First-principles data

orthorhombic In5AlN4Sb2 (Pmm2) was studied in PET-OMat-S (machine-learned potential), where its mean atomic volume equals 20.1 Å³ per atom.
orthorhombic Nb5Ag (Cmmm) (+1.6% uniaxial deformation along [001], cell otherwise fixed) was studied in r²SCAN, where its electronic density of states near the Fermi level (within about 0.2 eV) equals 0.925 states/eV per atom, its strain energy equals 3.150 meV atom⁻¹ and its σ_uniaxial (tensile > 0) equals 3.848 GPa.
Within HSE12s+SOC, tetragonal IrPtNi2Al4 (I4mm) (uniaxial [110] strain of +3%) is found to have an electronic density of states near the Fermi level (within about 0.2 eV) of 0.283 states/eV per atom.
cubic TaRu4Au (F-43m) was studied in vdW-DF-C09 (remark: doubtful: it includes the strain energy of another functional's geometry), where its ΔH_f equals 0.24 eV atom⁻¹.
AgSc4AlSe8 (P-42m) (-1.2% uniaxial strain along [100]) was studied in OFR2, where its hole effective mass (harmonic mean over directions) equals 1.252 mₑ.
rhombohedral Ba2NiPdO6 (R3) was studied in HLE17, where its calculated E_gap equals 0.96 eV.
Within HSE, rhombohedral TlGa3Al3Sb7 (R3m) is found to have a calculated E_gap of 0.23 eV.
trigonal FeCoGa (P3m1) (with the lattice vectors of FeCoAl) was studied in PBEsol+DMFT, where its largest lasting magnetic moment of any d shell in the paramagnetic regime equals 2.381 μB and its instantaneous d-shell moment (maximum over sites) equals 2.639 μB.
Mn4GaIn (Cmmm) was studied in SevenNet-l3i5 (machine-learned potential) (remark: doubtful: it relaxed to a cell whose proportions differ from the given one's by over 8%), where its mean atomic volume equals 13.6 Å³ per atom.
Within PET-MAD-S 1.6 (machine-learned potential), orthorhombic TiMoN2 (Pmm2) is found to have a mean atomic volume of 9.8 Å³ per atom.
tetragonal Sc4ZrFe5 (P4/mmm) (P = 2 GPa) was studied in r²SCAN, where its spin polarization near E_F equals -57.74 % and its largest atomic spin magnetic moment equals 2.573 μB.
Within SevenNet-0 (machine-learned potential), rhombohedral YSc2Al2N5 (R3m) (remark: without LO-TO splitting) is found to have a highest Γ-point phonon frequency of 681 cm⁻¹.
orthorhombic Fe5Al3 (Immm) was studied in PET-OMat-S (machine-learned potential), where its ΔH_f equals -0.25 eV atom⁻¹.
cubic MgZrCo2 (Fm-3m) ((110) plane strained biaxially by +4.5%, remaining dimensions unchanged) was studied in PET-OMat-S (machine-learned potential), where its strain energy equals 48.47 meV atom⁻¹ and its average in-plane stress (σ_xx + σ_yy)/2 (tensile > 0) equals 10.54 GPa.
RuPt (P4/mmm) (+3.38% shear strain between [001] and [100]) was studied in vdW-DF-C09 (remark: without LO-TO splitting), where its highest Γ-point phonon frequency equals 219 cm⁻¹.
Within HSE, tetragonal Pd2CuAl (P4/mmm) (with the lattice vectors of Pd2CuIn) is found to have a calculated E_gap of 0.00 eV.